Computed values

Compound & Space group & System & Functional & Remark & Result \\
\hline
HfO$_2$ in the antipolar Pbca structure, dual-substituted on the cation sublattice with 6.25% Sc and 6.25% V & - & unstressed, disorder represented by a single Hf$_{28}$Sc$_2$V$_2$O$_{64}$ quasirandom cell & HSE06 on r2SCAN+rVV10 geometries & not checked against measurements & energy relative to the polar Pca21 phase 9.4 meV per formula unit \\
a-In–Ga–Zn–O with cation ratio In:Ga:Zn = 1:4:1 & - & In atom (bonded to 5 O; 3.69 Å from the defect) at an O vacancy holding two H (charge 0; as two H on metals; the missing O was bonded to 3 Ga; nearest metals Ga at 2.1 Å, Ga at 2.3 Å, Ga at 2.9 Å, Zn at 3.0 Å and Ga at 3.2 Å) & DFT (r2SCAN) & such values missed their lab check, which had only other elements; a learned potential made the glass; includes a lasting rearrangement of the glass & quadrupole coupling C_Q of ¹¹⁵In -201 MHz; field-gradient asymmetry η 0.27 \\
Y,Ta-codoped polar orthorhombic Hf$_{0.5}$Zr$_{0.5}$O$_2$ (Pca2₁) with 6.25% Y and 6.25% Ta on the cation sites & - & film orientation (001), biaxial strain 0%, one Hf$_{14}$Zr$_{14}$Y$_2$Ta$_2$O$_{64}$ SQS, switching path: uniform, via tetragonal & r2SCAN+rVV10 & this method missed its lab check; real films switch at far lower fields & intrinsic coercive field from the path's steepest slope (forward) 13.8 MV/cm; intrinsic coercive field from the path's steepest slope (backward) 11.9 MV/cm \\
TaN & P$\bar{6}$2m, #189 & ε phase, uniaxial tension along [0001], other stresses relaxed & DFT (r2SCAN) & past the first instability in r2SCAN & transverse strain (perpendicular to the load and to [2-1-10], at 20% tensile strain) -3.4 %; transverse strain (perpendicular to the load and to [2-1-10], at 22.5% tensile strain) -3.6 %; transverse strain (perpendicular to the load and to [2-1-10], at 25% tensile strain) -3.8 %; transverse strain (perpendicular to the load and to [2-1-10], at 27.5% tensile strain) -3.9 %; transverse strain (perpendicular to the load and to [2-1-10], at 30% tensile strain) -4.1 %; transverse strain (perpendicular to the load and to [2-1-10], at 32.5% tensile strain) -4.2 % \\
NH$_2$ on Rh(211) with 9.4 preadsorbed NH per nm² & - & 1.07 nm² of surface per periodic cell & rev-vdW-DF2 & - & net Bader charge on the adsorbate -0.26 e; work function change on adsorption -0.27 eV; highest harmonic wavenumber of the adsorbate 3414 cm-1 \\
amorphous In-Zn oxide (In:Zn = 1:3) & - & O atom (neighbours Zn at 1.90 Å (which has 4 O), Zn at 1.92 Å (4 O), Zn at 2.01 Å (4 O), Zn at 2.06 Å (5 O)), defect-free, quenched sample 5, 1 eV broadening, energy scale calibrated to ZnO's measured peak & r2SCAN with half a core hole & not checked against measurements; a learned potential made the glass & peak cross-section of the O K-edge absorption (1st of 3 peaks) 1.27 Mb; peak cross-section of the O K-edge absorption (2nd of 3 peaks) 0.69 Mb; peak cross-section of the O K-edge absorption (3rd of 3 peaks) 0.61 Mb \\
the reaction AlH2(CH2CHCH2)* → AlH2* + CH2CHCH2* on Al-terminated Ni2Al3(10-11) & - & - & r2SCAN+rVV10//rev-vdW-DF2 & this method puts whole depositions too far uphill & reaction energy (each species adsorbed separately) -0.24 eV \\
α-cristobalite SiO2(101) with 4.9 single silanols per nm² & - & etch step (*O)SiCl3 + Cl2(g) → *OCl + SiCl4(g) (Cl2 breaking the last Si-O back bond; once the site has reacted with 2 HCl), 1.63 nm² cell & transition-state theory on rev-vdW-DF2//r2SCAN+rVV10 & r2SCAN+rVV10 missed its lab check on barriers; a lower path may exist & log10 of the rate of crossing the barrier in s⁻¹ (from the gas at 1 Torr, per free site, 25 °C) -36.0; log10 of the rate of crossing the barrier in s⁻¹ (from the gas at 1 Torr, per free site, 250 °C) -19.8; log10 of the rate of crossing the barrier in s⁻¹ (from the gas at 1 Torr, per free site, 600 °C) -11.0; log10 of the rate constant of crossing the barrier in s⁻¹ (from the adsorbed state, 25 °C) -30.6; log10 of the rate constant of crossing the barrier in s⁻¹ (from the adsorbed state, 250 °C) -12.7; log10 of the rate constant of crossing the barrier in s⁻¹ (from the adsorbed state, 600 °C) -3.2 \\
AlN:Ca (layered hexagonal, planarity enforced, Ca = 6.25% of cations, compensating V_N = 2.08% of N sites) & - & unstressed, disorder represented by a single Al$_{45}$Ca$_3$N$_{47}$ quasirandom cell & HSE06 on r2SCAN+rVV10 geometries & not checked against measurements & highest filled level relative to the wurtzite phase's (aligned at the anions) 0.73 eV; lowest empty level relative to the wurtzite phase's (aligned at the anions) 0.33 eV \\
GaN & - & H$_{\mathrm{i}}$-Li$_{\mathrm{Ga}}$ complex, charge 0, spin 1/2, about Cs symmetry, nucleus: N with 4 Ga at 1.94 to 1.96 Å, 3.0 Å from the atom with the most spin, mean of 2 alike & hybrid DFT (HSE06) & - & principal ¹⁴N hyperfine value (smallest in size) 0.92 MHz; principal ¹⁴N hyperfine value (middle in size) 0.93 MHz; principal ¹⁴N hyperfine value (largest in size) 9.37 MHz; core-polarization part of the isotropic ¹⁴N hyperfine coupling -2.74 MHz \\
reaction Ru(Me-amd)2(CO)2* → Ru(Me-amd)2(CO)* + CO* on Al-terminated RuAl(100) precovered with 22.3 Ru per nm² & - & 1.61 nm² cell, Me-amd: N,N'-dimethylacetamidinate & RPBE//rev-vdW-DF2 & the program warned about an electronic state; the search may have missed a lower arrangement of the layer & energy of the transition state relative to the gas-phase reactant -2.65 eV \\
rutile (TiO$_2$) & - & Re$_{\mathrm{Ti}}$ defect, charge 0, spin 3/2, about D2h symmetry, nucleus: Ti with 6 O at 1.93 to 1.99 Å, 3.58 Å from the atom with the most spin, mean of 4 alike & hybrid DFT (HSE06) & hardly checked against measurements for such a metal; much of the isotropic part may be the PAW potential's error; the orbital term is left out, and may be large & isotropic ⁴⁷Ti hyperfine coupling a -0.23 MHz \\